Simulation summary

HSE06 run on Ga5Al2As3Sb4 (Imm2), Si substituting for Ga (next to 3 As and 1 Sb), 1 in 10 finished: calculated widest gap near the Fermi level = 0.294 eV, calculated gap between filled and empty levels = 0.000 eV